Calculated properties

crystal & symmetry & case & method & remark & calculated electronic band gap [eV] \\
\hline
BaMgCu & P4/nmm, no. 129 & in the BaMgAu lattice & HISS & doubtful: it relaxed to a cell whose proportions differ from the given one's by over 8% & 0.00 \\